Computed values

trigonal Ba₃MnNb₂O₉ (barium manganese niobate) (P3̄m1), neutral oxygen-site vacancy (next to 2 Nb), 30-atom cell, from the pure elements by PBEsol → E_f 5.8 eV